Simulation summary

We ran DFT (r2SCAN) on hexagonal Ta<sub>4</sub>InSnC<sub>2</sub> [P-6m2] and found that its heat of formation is -0.4 eV atom⁻¹.